r2SCAN meta-GGA run on GaMn3Y2 (R-3m, rhombohedral) finished: average volume per atom = 19.9 Å^3/atom
r2SCAN meta-GGA run on CaN2 (Cmcm) finished: average volume per atom = 14.3 Å^3/atom
r2SCAN+rVV10 run on Ge2In2Te5 (P1, triclinic) finished: average volume per atom = 33.4 Å^3/atom
r2SCAN meta-GGA run on CrIrSi2 (Pm-3m, cubic) finished: average volume per atom = 12.1 Å^3/atom